{"compound": "rhombohedral Cs3PS3", "space_group": "R3m, #160", "method": "LDA", "computed lowest direct band-gap energy E_dir [eV]": 2.321}